DFT results

Q: What does PET-OMat-S (machine-learned potential) give for MoW₃Si₄Ge₄ (Immm)?
A: The average volume per atom is 15 Å^3/atom.

Task: estimate the GGA-PBEsol result for Hf replacing Sc (next to 7 Ga) in Sc₄PdGa₃ intermetallic (Pmm2) (sublattice concentration 1/16).
Answer: energy of substitution 0.4 eV

Q: What does r²SCAN give for Te replacing As in Ga₄P₂AsSb (P222₁) (sublattice concentration 1/4) (remark: doubtful)?
A: The energy of substitution is 1.2 eV.

Q: What does rVV10 give for a sheet of Re₂SSeTe₂ (P1̄) (3 layers thick)?
A: The harmonic average of the effective mass of holes over crystal directions is 2.280 mₑ.